Computed values

compound	symmetry	case	theory	volume per atom [Å³ per atom]
V<sub>3</sub>ZnCu	I4mm	-	PET-OMat-S (machine-learned potential)	13.4
ZrRhNiCu	Pmmm	ε_[001] = +1.5%, uniaxial	r2SCAN	14.1